- CaSn(BO3)2 (space group No. 148): r²SCAN formation energy per atom -2.6 eV atom⁻¹
- CrN2 (space group P63/mmc): r²SCAN formation energy per atom -0.3 eV atom⁻¹